formula	space group	case	theory	result
rutile PtO2	-	-	LDA	DOS at the Fermi level 0.543 states/eV per atom
RhCuAl	P3m1	-	r2SCAN	DOS at the Fermi level 0.418 states/eV per atom; Fermi-surface average of vF 5.935 10⁵ m/s
SbBPAs	R3m	-	PBE	DOS at the Fermi level 0.190 states/eV per atom; Fermi-surface average of vF 6.217 10⁵ m/s
LiWO2	R-3m	-	LDA	DOS at the Fermi level 0.191 states/eV per atom
Ba2NbZrO6	P4/mmm	-	AM05	DOS at the Fermi level 0.215 states/eV per atom
α-Sn	Fd-3m	-	PBE	DOS at the Fermi level 0.070 states/eV per atom
Cu2CdSnO4	P-3m1	-	r2SCAN	DOS at the Fermi level 0.308 states/eV per atom; near-EF spin polarization -76.77 %; maximum spin magnetic moment on a single atom 0.190 μB
Co2ZrSi2	I4/mmm	-	AM05	DOS at the Fermi level 0.494 states/eV per atom
SrSc2NbO6	R32	at 1.5 GPa	r²SCAN+SOC	DOS at the Fermi level 0.532 states/eV per atom
ordered Si0.5Sn0.5	Fm-3m	-	MS2	DOS at the Fermi level 0.537 states/eV per atom; Fermi-surface average of vF 12.65 10⁵ m/s
TaCr2MoCN3	P3m1	-	WC	DOS at the Fermi level 0.381 states/eV per atom
Mn2GaAlGe2	P4mm	-2.4% biaxial strain in the (110) plane	PBEsol	DOS at the Fermi level 0.750 states/eV per atom; near-EF spin polarization -71.81 %; maximum spin magnetic moment on a single atom 1.579 μB; mean in-plane stress σ∥ (positive = tensile) -6.719 GPa